Computed values

r²SCAN predicts that a (010) slab of LaIrAl intermetallic (space group Pnma, orthorhombic) (4.2 Å thick) has a density of states within about 0.2 eV of the Fermi level of 0.596 states/eV per atom.
PBEsol+DMFT gives a thin (10-11)-oriented layer of Fe3Ga2 intermetallic (roughly 8 Å in thickness, outermost Fe sites occupied by Mo) a largest lasting moment of a d shell in the paramagnet of 1.375 μB, a largest instantaneous moment of a d shell of 2.126 μB and a mass enhancement of the quasiparticles of 2.296.
r²SCAN+rVV10 gives a (100) slab of scandium iron carbide ScFeC2 (space group P4/nmm, tetragonal) (5.0 Å thick) a work function of 3.86 eV.
LDA gives a neutral V_Ti center in TiSnS2Se2 (space group P-3m1, trigonal) (54-atom supercell, elemental reference states) a defect formation energy of 6.30 eV.
v2-sregTM gives a Mg_Pd center in PdAl intermetallic (space group P2_13, cubic) (6.25% Mg substitution) a density of states within about 0.4 eV of the Fermi level of 0.189 states/eV per atom.
r²SCAN+SOC predicts that a neutral V_S center (site 4 of 7) in Mg3Pb5S7Se (space group Cm, monoclinic) (simulation box of 48 atoms) has a computed gap between filled and empty levels of 0.000 eV.
WC predicts that an Au_Rh center (14-fold site) in Rh3Ga4 intermetallic (space group R-3m, rhombohedral) (1 in every 12 substituted) has a density of states within about 0.4 eV of the Fermi level of 0.402 states/eV per atom.
HSE gives S substituting for O (site 2 of 3) in AgInSe2O8 (space group C2/m) (1 in 32) a computed widest gap near the Fermi level of 2.976 eV and a computed gap between filled and empty levels of 2.976 eV.
LDA gives a neutral Sb_In center (site 3 of 3) in In3AlPSb3 (space group Pmm2, orthorhombic) (32-atom supercell, elemental reference states) (remark: doubtful: it includes the strain energy of another functional's geometry) a defect formation energy of 1.46 eV.
HISS gives B substituting for C in CaFeCoC2 (space group I-4m2) (25% B) a density of states within about 0.4 eV of the Fermi level of 0.184 states/eV per atom.
HSE06+D3 predicts that a sheet of W2S3Te (space group P2/m) (2 layers) has a computed smallest direct gap of 1.929 eV.
HSE06@PBE predicts that the (010) surface of In2AlAs3 (space group Imm2) (6.3 Å film) has an electron affinity of 4.25 eV.